DFT results

Task: estimate the RPBE//rev-vdW-DF2 result for adsorbed MoI$_{4}$ on Si-terminated Mo$_{3}$Si(110) (remark: the same calculation in rev-vdW-DF2 missed its lab check on binding energies).
Answer: harmonic ΔG$_{ads}$ at 200 °C, 10 Pa -0.53 eV, harmonic ΔG$_{ads}$ at 300 °C, 10 Pa -0.22 eV and harmonic ΔG$_{ads}$ at 400 °C, 10 Pa 0.07 eV

Task: estimate the optB88-vdW//rev-vdW-DF2 result for CH$_{2}$CHCHCH$_{2}$ on Si-terminated tetragonal MoSi$_{2}$(112) (remark: the same calculation in rev-vdW-DF2 missed its lab check on binding energies).
Answer: harmonic ΔG$_{ads}$ at 200 °C, 10 Pa -0.86 eV, harmonic ΔG$_{ads}$ at 300 °C, 10 Pa -0.57 eV and harmonic ΔG$_{ads}$ at 400 °C, 10 Pa -0.29 eV

Task: estimate the optB88-vdW//rev-vdW-DF2 result for Al(dmap)(CH3)2 adsorbed on Al-terminated θ-CuAl2(001) (dmap: 1-dimethylamino-2-propoxide) (remark: the same calculation in rev-vdW-DF2 missed its lab check on binding energies).
Answer: harmonic ΔG$_{ads}$ at 200 °C, 10 Pa -0.30 eV, harmonic ΔG$_{ads}$ at 300 °C, 10 Pa -0.01 eV and harmonic ΔG$_{ads}$ at 400 °C, 10 Pa 0.28 eV

Q: What does optB88-vdW//rev-vdW-DF2 give for NO on Al-terminated γ-TiAl(110) (remark: the same calculation in rev-vdW-DF2 missed its lab check on binding energies)?
A: The harmonic ΔG$_{ads}$ at 200 °C, 10 Pa is -2.67 eV, the harmonic ΔG$_{ads}$ at 300 °C, 10 Pa is -2.41 eV and the harmonic ΔG$_{ads}$ at 400 °C, 10 Pa is -2.15 eV.